Simulation summary

near-interface oxygen vacancy in the a-Al2O3/ZnO(11-20) stack, layer: amorphous Al2O3, distance from interface 2: 2.3 Å, bonded atoms: 3 Al by TASK (remark: one site in one model; a nearby site is lower; a lower state of another sort isn't counted; not converged with the cell's size; a lower structure may be missing; the same calculation in HSE06 missed its lab check) => (+2/+1) charge transition level above the VBM of ZnO 0.93 eV